Simulation summary

## Ac2SiO5 in P21/c
PBE0 results
total magnetic moment per atom: 0.0 μ_B/atom

## Ba7Ca16HgBr48 in Cm, monoclinic
r2SCAN0 results
total magnetic moment per atom: 0.0 μ_B/atom

## MgRhGa2 in P21/c
r²SCAN results
total magnetic moment per atom: 0.0 μ_B/atom

## TlSr2AlO5 in Ima2, orthorhombic
HSE06 results
total magnetic moment per atom: 0.0 μ_B/atom

## ZrNbCoNiSi2 in Pmn21
r²SCAN results
total magnetic moment per atom: 0.0 μ_B/atom

## Ta2Ga2C in P-3m1, trigonal
r²SCAN results
total magnetic moment per atom: 0.0 μ_B/atom

## Lu2Te3 in R-3m, rhombohedral
r2SCAN+D4 results
total magnetic moment per atom: 0.0 μ_B/atom

## In2Zr6C3S6 in P-31m, trigonal
r²SCAN results
total magnetic moment per atom: 0.0 μ_B/atom